First-principles data

HSE predicts that Cu substituting for Co in Co2Al3 (space group I4/mmm) (1 in 10) has an energy of substitution of 0.44 eV. HISS predicts that La6GeSe5 (space group C2/m) has a DOS near E_F (about ±0.4 eV) of 0.386 states/eV per atom. TM predicts that ZrTi2Pt3Si3 (space group P3m1) has a hole effective mass m_h* harmonically averaged over directions of 0.673 m0. AM05 gives the Ga_Cu defect in delafossite CuAlO2 (space group R-3m) (1 out of 7) a calculated largest eigenvalue gap in the neighborhood of the Fermi level of 0.987 eV and a calculated E_LUMO − E_HOMO of 0.987 eV. PET-MAD-S 1.6 (machine-learned potential) predicts that tetragonal Pt8Pd (space group I4/mmm) has a C44 of 37.97 GPa, a Hill-averaged Poisson ratio of 0.429, a longitudinal sound speed in the polycrystalline material of 3.547 km/s, a transverse wave speed c_T in a polycrystalline solid of 1.248 km/s and an elastic-constant Debye temperature T_D of 169.9 K. PET-OMat-S (machine-learned potential) gives a (110)-oriented surface of tetragonal IrNi4Zn5 (space group P4/mmm) (thickness t = 6.2 Å) a γ_surf of 1.51 J m⁻². r²SCAN+rVV10 gives a (100)-oriented surface of tetragonal CoGa2 (space group I4/mmm) (thickness t = 5.9 Å) a DOS near E_F (about ±0.2 eV) of 0.582 states/eV per atom. r²SCAN gives the Al_Zn defect in cubic Cu6ZnO8 (space group Fm-3m) (1 out of 4) a DOS near E_F (about ±0.4 eV) of 0.443 states/eV per atom.